A nearest-neighbor Zr_Hf–Fᵢ pair in monoclinic HfO₂ (charge state -1) was studied in DFT (r2SCAN), where its Q_O (Bader, single atom at r = 1.8 Å from the defect centre) equals -1.27 e, its Q_O (Bader, single atom at r = 1.9 Å from the defect centre) equals -1.28 e, its Q_O (Bader, single atom at r = 2.4 Å from the defect centre) equals -1.36 e, its Q_O (Bader, single atom at r = 2.6 Å from the defect centre) equals -1.29 e, its Q_Hf (Bader, single atom at r = 2.8 Å from the defect centre) equals 2.66 e and its Q_O (Bader, single atom at r = 2.9 Å from the defect centre) equals -1.35 e.
Within r2SCAN on r2SCAN+rVV10 geometries, an O atom (bonded to O and 2 Zr of the surface) of adsorbed atomic O on bare, unpassivated (1̄11) surface of the monoclinic polymorph of ZrO₂ (areal coverage of 0.75 per square nanometer) (remark: less sure, as electrons probably drifted into a level that the hole pulls down) is found to have a Bader charge of O with the core hole (hole charge included) of -0.36 e and a Bader electrons gained by the adsorbate upon core-hole creation (overestimates the charge transfer) of 0.73.